* TmAcWO₆ (#149), Mg(Tm) defect, under the most favorable growth conditions for the defect: r²SCAN with HSE06 band edges formation energy with Fermi level in mid gap 0.28 eV
* GaAl₄Sb₅ (#44), Mn(Ga) defect, under the most favorable growth conditions for the defect: r²SCAN+rVV10 with HSE06 band edges (remark: further charges may be stable) formation energy with Fermi level in mid gap 0.54 eV
* LiRb₅O₂Te (P4/mmm, No. 123), rubidium-on-lithium antisite, at the chemical potential limit most favorable to the defect: r²SCAN+rVV10 with HSE06 band edges formation energy with Fermi level in mid gap 0.80 eV
* Ba₂Y(CO₃)₂F₃ (#60), S(F) defect, defect on 8d at 0.09, 0.15, 0.58, under the growth conditions where it forms most easily: r²SCAN with HSE06 band edges (remark: further charges may be stable) formation energy with Fermi level in mid gap 1.29 eV
* NaRhZrO₄ (#74), Nb(Zr) defect, under the most favorable growth conditions for the defect: r²SCAN with HSE06 band edges formation energy with Fermi level in mid gap 0.68 eV
* Ti₃Sn₇O₂₀ (#65), Al(Ti) defect, Wyckoff 2a (0, 0, 0), at the chemical potential limit that most favors the defect: r²SCAN with HSE06 band edges (remark: further charges may be stable) formation energy with Fermi level in mid gap 0.59 eV
* rutile HfO₂, N(O) defect, under the most favorable growth conditions for the defect: r²SCAN with HSE06 band edges (remark: further charges may be stable) formation energy with Fermi level in mid gap 1.53 eV
* ScWN₃ (#11), Scᵢ defect, μ_i fixed by the host's decomposition phases: r²SCAN with HSE06 band edges (remark: further charges may be stable) formation energy with Fermi level in mid gap 0.34 eV